Computed values

monoclinic C₆I₂N₄S₂ in No. 14, at a pressure of 6 GPa by r2SCAN+D3(BJ) → cell length a 3.615 angstrom, lattice constant b 7.165 angstrom, cell length c 15.64 angstrom, crystallographic density Dx 3.726 g cm⁻³, avg. NN distance rNN 1.487 angstrom
triclinic C₁₆H₄F₆P₂S₂ in No. 2 by DFT-r2SCAN → calculated minimum direct band gap 1.990 eV
tetragonal GaAlCr₄ in No. 129 by DFT-r2SCAN → polycrystalline Poisson's ratio ν (Hill average) 0.265, isotropic aggregate VP 7.210 km/s, polycrystalline shear wave velocity 4.076 km/s, θD^el 584.7 K
Ca2ZrPdO6 in Fm-3m, on the lattice of Ba2ZrPdO6 by DFT (LDA) → calculated energy band gap 1.27 eV